{"compound": "3C-silicon carbide", "system": "H at an interstitial site, spin state with total moment 1 μB for defect charge 0 and 0 μB for defect charge -1, metastable form of the defect at charge 0", "method": "r2SCAN + one-dimensional multiphonon theory with HSE06 coupling", "remark": "one charge is never the lowest (negative U); such values missed their lab check badly, and real capture can be far faster", "direct non-radiative multiphonon capture cross-section for electrons at room temperature, defect initially in charge state 0 [cm²]": 8.6e-16}